First-principles data

Crystal, Space group, Case, Theory, Remark, Result
monoclinic ZnSbO₂I, P2₁/m, -, HSE06 hybrid DFT, doubtful: it relaxed to a cell whose proportions differ from the given one's by over 8%, volume per atom 22.6 Å^3/atom
orthorhombic La₂Al₂O₂Se₃S, Pmc2₁, using the La₂Ga₂O₂Se₃S cell parameters, HSE06 hybrid DFT, -, computed minimum vertical band gap 2.545 eV
rhombohedral BaB₂HfO₆, R3̄, -, MACE-MPA-0+D3(BJ) (machine-learned potential), -, lowest ω_opt(Γ) (< 0 if imaginary) 74.02 cm-1
trigonal MnSnTaS₆, P3m1, -, optPBE-vdW, -, total magnetic moment per atom 0.33 μ_B/atom